{"formula": "WRh3", "sg": "P63/mmc", "case": "Ag substituting for W, 1 in 6", "xc": "DFT-r2SCAN", "density of states within about 0.4 eV of the Fermi level [states/eV per atom]": 0.798}